DFT results

When ordered Sr0.8Ca0.2Te (R-3m) is calculated with TM, the hole mass (harmonic mean over directions) is 0.374 m_e.
We ran rVV10 on MnP2SrV (I-4m2) (remark: doubtful) and found that its density of states within about 0.2 eV of the Fermi level is 0.585 states/eV per atom, its spin polarisation near the Fermi level is -35.40 %, its shear modulus (Hill average) is 32.31 GPa, its Young's modulus (Hill average) is 83.03 GPa, its elastic constant C11 is 95.20 GPa and its elastic constant C12 is 47.78 GPa.